DFT results

Fe2Ni2Pd2Pt (space group C2/m) / HSE06 hybrid DFT / computed band gap: 0.00 eV
monoclinic Ga8O5(BO4)(BO3)3 (space group Cm, No. 8) / r2SCAN meta-GGA / energy above hull: 31 meV/atom / cohesive energy: 5.51 eV/atom / density: 4.35 g/cm³